PBEsol gives the Σ15 (5-12)[11-2] symmetric tilt grain boundary in fluorite CoSi2 (remark: not checked against measurements; may include another fault beside the boundary; a lower structure may exist) an ideal work of separation of 2.98 J m-2.
PBEsol gives the Σ5 (001) twist grain boundary in CsCl-type NiAl (remark: not checked against measurements) an ideal work of separation of 3.95 J m-2.
PBEsol predicts that the Σ3 (110) twist grain boundary in bcc Mo (remark: not checked against measurements) has an ideal work of separation of 5.64 J m-2.
RPBE predicts that the Σ25(534)[11-2] symmetric tilt GB in bcc W (remark: not checked against measurements) has an ideal work of separation of 4.57 J m-2.
r²SCAN gives the (112)[1-10] STGB in C11b WSi2 (remark: not checked against measurements) an ideal work of separation of 3.43 J m-2.
r²SCAN predicts that the L1_2 Al3Sc(111)/N/L1_2 Al3Sc(111) junction with 11.5 N atoms/nm² (lower layer first, close-packed directions parallel, aligned electrodes) (remark: this method missed its lab check; an idealized interface; the parted faces rebuild) has a W_sep,min of 2.34 J m-2.
PBEsol gives the Σ3 (55-1)/(117)[1-10] asymmetric tilt grain boundary in CsCl-type IrAl (remark: not checked against measurements; a lower structure may exist) an ideal work of separation of 3.94 J m-2.
RPBE predicts that a pair of C11b MoSi2(110) leads with 2.8 × 10¹⁴ atoms cm⁻² of F between them (sequence from the lowest layer up, close-packed atomic rows parallel to each other) (remark: the same calculation in r2SCAN missed its lab check; an idealized interface; the parted faces rebuild) has a W_sep,min of 2.51 J m-2.
PBEsol predicts that the Σ11 (113)[1-10] symmetric tilt grain boundary in rock-salt MgO (remark: not checked against measurements) has an ideal work of separation of 1.60 J m-2.
r²SCAN gives the Σ5 (001) twist grain boundary in diamond-cubic Ge (remark: not checked against measurements) an ideal work of separation of 1.61 J m-2.
r²SCAN predicts that the FCC Cu symmetric tilt grain boundary (Σ29, tilt axis [11-2], plane (423)) (remark: not checked against measurements) has an ideal work of separation of 2.62 J m-2.
PBEsol predicts that the (21-34) twin in hcp Ru (remark: not checked against measurements) has an ideal work of separation of 5.24 J m-2.